Computed values

HSE12s gives AlAg3S4 in No. 38 (remark: doubtful: it includes the strain energy of another functional's geometry) an energy difference ΔE with respect to the I-42m ordered configuration of 10.47 meV per atom. PBEsol+D3 gives MgCdHg2Se4 in Amm2 (remark: doubtful: it includes the strain energy of another functional's geometry) an energy difference ΔE with respect to the I-42m ordered configuration of -0.223 meV per atom.